Simulation summary

1. NaOsCl5 (space group C2/c): r²SCAN+rVV10 average Bader volume of Na 9.8 Å³, average Bader volume of Os 13.9 Å³, average Bader volume of Cl 29.0 Å³
2. NbCoNiB2 (space group I-4m2): r²SCAN NN B–B separation 1.81 Å, Co–B nearest-neighbor distance 2.08 Å, Ni–B nearest-neighbor distance 2.08 Å, Nb–B nearest-neighbor distance 2.52 Å
3. Tl3U2VSe6 (space group C2/m): r²SCAN+rVV10 6s-projected electron count per Tl site in the occupied bands 1.9, thallium 6s band centre (filled states only, valence band top at zero) -5.57 eV, 6p-projected electron count per Tl site in the occupied bands 0.9, 6d-projected electron count per U site in the occupied bands 2.2, 5f-projected electron count per U site in the occupied bands 3.0, uranium 5f band centre (filled states only, valence band top at zero) -0.74 eV
4. Rh3Ir4Pt2 (space group C2/m): r²SCAN ε″ (interband, 3 eV) 16, ε″ (interband, 5 eV) 4.4
5. Ca2NiRhGa intermetallic (space group Imm2): r²SCAN absolute value of eQV_zz/h at the gallium nucleus 47.9 MHz, highest-frequency Ga NQR line 24.4 MHz
6. oxammite ((NH4)2C2O4·H2O): r²SCAN+rVV10 energy above hull (E_hull) 25 meV atom⁻¹, cohesive energy Ec 4.16 eV per atom, volumetric mass density 1.59 g/cm³
7. barium gold silicide Ba8Au3Si43 (space group R32): r²SCAN E_f -0.24 eV per atom
8. V6WMn2 intermetallic (space group C2/m): r²SCAN V 3d partial density of states at the Fermi level per eV per V atom 0.78, W 5d partial density of states at the Fermi level per eV per W atom 0.36, Mn 3d partial density of states at the Fermi level per eV per Mn atom 0.33
9. NaLiNH (space group Pnma): r²SCAN shifted to the HSE06 gap calculated absorption threshold measured from the band-gap energy 0.04 eV, photon energy hν at the 10 per micron onset of direct absorption 3.19 eV, direct-transition absorption coefficient α(589 nm) 0.00 per μm, ideal solar conversion efficiency of a 0.5 micron thick PV cell without phonon-assisted absorption 16.5 %
10. titanium cobalt aluminum carbide Ti3CoAl2C (space group Fd-3m): r²SCAN average QTAIM charge of Ti 1.37 e, average QTAIM charge of Co -3.48 e, average QTAIM charge of Al 0.78 e, average QTAIM charge of C -2.20 e
11. OsCl4F2 (space group P-1): r²SCAN+rVV10 Os 5d partial density of states at the Fermi level per eV per Os atom 0.84, Cl 3p partial density of states at the Fermi level per eV per Cl atom 0.34, F 2p partial density of states at the Fermi level per eV per F atom 0.13
12. orthorhombic PbF2: r²SCAN shifted to the HSE06 gap + SOC photon energy hν at the 1 per micron onset of direct absorption 5.45 eV, calculated absorption threshold measured from the band-gap energy 0.26 eV, photon energy hν at the 10 per micron onset of direct absorption 5.57 eV, direct-transition absorption coefficient α(589 nm) 0.00 per μm, ideal solar conversion efficiency of a 0.5 micron thick PV cell without phonon-assisted absorption 0.0 %